WC-type MoN in P6̄m2
functional: WC
density of states within about 0.2 eV of the Fermi energy: 0.534 states/eV per atom
avg. Fermi velocity vF: 6.378 10⁵ m/s